DFT results

(1 1 2) SrRuO4 surface [I41/a], top layer O, then O | r²SCAN | perpendicular relaxation of the outermost oxygen atoms away from the slab's central plane: 0.05 angstrom
Na3AgO2 [Ibam], interstitial Ag (Ag_{i}) | r2SCAN with HSE06 band edges (remark: further charges may be stable) | no. of unpaired e⁻ (charge +1): 0.00 | no. of unpaired e⁻ (charge 0): 1
(1 0 -1) Li2Cu2TeO6 surface [C2/m], top layer O, then 2 O | r²SCAN | calculated Eg,surf: 1.10 eV
MgCd2O3 [Cmc21], neutral O vacancy (VO), site 8b at 0.15 0.32 0.9, O-rich | r²SCAN | formation energy: 3.3 eV
(0 0 1) Lu2TiO5 surface [Pnma], top layer LuO, then O | r²SCAN | perpendicular relaxation of the outermost lutetium atoms away from the slab's central plane: -0.12 angstrom | perpendicular relaxation of the outermost oxygen atoms away from the slab's central plane: 0.08 angstrom
(3 1 0) ZnV2O6 surface [Pbcn], top layer 3 O, then ZnV2, from the bulk band edges | r²SCAN | ionization potential (IP): 8.6 eV
wolframite-type ScTaO4 [P2/c], Ta on Sc's site | HSE06 (remark: further charges may be stable) | (+2/+1) double donor level above the valence band: 4.56 eV | (+2/+1) double donor level below the conduction band: 1.27 eV | (+1/0) donor level above the valence band: 5.06 eV | (+1/0) donor level below the conduction band: 0.76 eV | (0/-2) transition level above the valence band: 5.54 eV | (0/-2) transition level below the conduction band: 0.28 eV
Ba2CaPd3O6 [Fmmm], La at the Ca position (LaCa) | DD-RSH-CAM | (+1/0) donor level above the valence band: 2.47 eV | (+1/0) donor level below the conduction band: 1.62 eV